Computed values

We ran r²SCAN+rVV10 on wurtzite AlN with Zn on 4.17% of the cation sites and Hf on 4.17% of the cation sites (stress-free, one quasi-random Al44Zn2Hf2N48 cell, lowest unconstrained path found for polarization reversal in 48 formula units) and found that its saddle-point volume per cation site is 21.61 Å³, its c/a ratio at the saddle point is 1.615 and its theoretical E_g (at the transition state) is 3.70 eV.
We ran scalar-relativistic CCSD(T) on the Ru + Xe system (two neutral atoms in free space) (lowest state found, E(AB) − E(A) − E(B)) (remark: not checked against measurements) and found that its pair potential V(r) at r = 0.9 Å is 424.0 eV, its pair potential V(r) at r = 1 Å is 276.2 eV, its pair potential V(r) at r = 1.1 Å is 180.3 eV, its pair potential V(r) at r = 1.2 Å is 118.5 eV, its pair potential V(r) at r = 1.3 Å is 78.37 eV and its pair potential V(r) at r = 1.4 Å is 51.39 eV.